Computed values

With ωB97M(2)//PBE0-D3(BJ), we obtain for the gas-phase reaction V(OiPr)4 → V(OiPr)3 + OiPr (remark: not checked against measurements) a bond dissociation enthalpy (BDE) at 298 K of 374.5 kJ/mol.